Calculated properties

| Formula | Case | Theory | Remark | Result |
|---|---|---|---|---|
| a-SiO₂ slab with 4.1 surface OH per nm² | reaction Ru(chd)(CO)3 → Ru(chd)(CO)2* + CO (Ru(chd)(CO)3 = tricarbonyl(1,3-cyclohexadiene)ruthenium) at a full inhibitor layer of trimethoxy(propyl)silane (bound by Si(nPr)(OMe)3 + H* → SiC5H13O2* + CH4O; 2.8 per nm²), surface cell area 1.45 nm², p = 10 Pa | transition-state theory on HSE06-D3(BJ)//r²SCAN+rVV10 | not checked against measurements; from a constrained structure, not a true saddle; one patch of a glass that a learned potential made; the slab has a lower form; with estimated vibrations | base-10 logarithm of the unimolecular rate constant from the adsorbed state in s⁻¹ at 250 °C -28.4 |
| a-HfO₂ slab with 6.7 surface OH per nm² | reaction O-[C3H9Si]* + Ru(EtCp)2 → O-Ru(EtCp)* + [C3H9Si]EtCp (Ru(EtCp)2 = bis(ethylcyclopentadienyl)ruthenium) at a full inhibitor layer of (dimethylamino)trimethylsilane (bound by SiMe3(NMe2) + H* → SiC3H9* + C2H7N; 2.5 per nm²), less one molecule per cell,, surface cell area 1.19 nm², p = 10 Pa | transition-state theory on rev-vdW-DF2//r²SCAN+rVV10 | not checked against measurements; a higher saddle may lie on the way; an unconfirmed saddle; one patch of a glass that a learned potential made; with estimated vibrations | base-10 logarithm of the unimolecular rate constant from the adsorbed state in s⁻¹ at 250 °C -27.6 |
| amorphous Al2O3 with 7.2 OH per nm² | reaction O-H* + SiHCl3 → O-SiCl3* + H2, 1.11 nm² cell, gas at 10 Pa | transition-state theory on HSE06-D3(BJ)//r²SCAN+rVV10 | r2SCAN+rVV10 missed its lab check on sticking probabilities; a higher saddle may lie on the way; includes a surface proton's move; one patch of a glass that a learned potential made; other bonds change too; the slab has a lower form; with estimated vibrations | base-10 logarithm of the unimolecular rate constant from the adsorbed state in s⁻¹ at 250 °C 6.6 |
| amorphous Si₃N₄ surface with 4.3 NH₂ nm⁻² and 4.3 NH nm⁻² | reaction N-H* + MoO2Cl2 → N-MoO2Cl* + HCl at a full inhibitor layer of CF3C2H4SH (bound by CF3C2H4SH + NH2* → C3H4SF3* + NH3; 3.4 per nm²), surface cell area 1.16 nm², p = 10 Pa | transition-state theory on ωB97M-V//r²SCAN+rVV10 | not checked against measurements; an unconfirmed saddle; its edge-sharing tetrahedra may be unusually reactive; one patch of a glass that a learned potential made; the slab has a lower form; with estimated vibrations | base-10 logarithm of the unimolecular rate constant from the adsorbed state in s⁻¹ at 400 °C 0.8 |
| clean (0001) surface of ruthenium | reaction HfCp(NMe2)3 → Hf(C5H5)(NMe2)2* + NMe2* (HfCp(NMe2)3 = (cyclopentadienyl)tris(dimethylamido)hafnium) at a full inhibitor layer of CF3COOH (bound by CF3COOH → C2O2F3* + ½ H2; 6.3 per nm²), less one molecule per cell,, surface cell area 1.57 nm², p = 10 Pa | transition-state theory on rev-vdW-DF2//r²SCAN+rVV10 | not checked against measurements; an unconfirmed saddle; the adsorbed precursor is ionized, so this holds only at about one per cell; the inhibitors move aside, over an unknown barrier; with estimated vibrations | base-10 logarithm of the unimolecular rate constant from the adsorbed state in s⁻¹ at 250 °C -10.7 |